Simulation summary

We ran harmonic transition-state theory on optB88-vdW//rev-vdW-DF2 on the elementary reaction *Al(Me-amd)(CH3)2 → *Al(Me-amd)(CH3) + *CH3 on NiAl(110) (Al/Ni termination) (Me-amd: N,N'-dimethylacetamidinate) (remark: the same calculation in rev-vdW-DF2 missed its lab check on barriers) and found that its decadic logarithm of the forward rate coefficient in s⁻¹ at 200 °C is 10.7, its decadic logarithm of the forward rate coefficient in s⁻¹ at 300 °C is 11.1, its decadic logarithm of the forward rate coefficient in s⁻¹ at 400 °C is 11.4, its base-10 logarithm of the per-site reverse rate constant in s⁻¹ at 300 °C and unit coverages is 11.0 and its log10 of the reaction probability per incident gas molecule at 300 °C is 0.0.